DFT results

Q: What does r²SCAN give for a Zn atom (with a share of the trapped electrons; neighbours O at 1.96, 2.21 and 2.31 Å; nearest metal Zn at 2.53 Å; 1.57 Å from the defect) at an O vacancy holding one H (charge -1; as H on metal; the missing O was bonded to 2 Ga and 2 Zn; nearest metals Zn at 1.3 Å, Zn at 1.6 Å, Ga at 2.3 Å, In at 2.8 Å and Ga at 3.2 Å) in amorphous InGaZnO<sub>4</sub> quenched at 3 K/ps (remark: a learned potential made the glass; it may ionize in a larger cell; metals trap two of the electrons, and in HSE06 such forms are almost never as stable as charge +1)?
A: The gain of s electrons in the atom's sphere (relative to the same atom without the defect) is 0.07.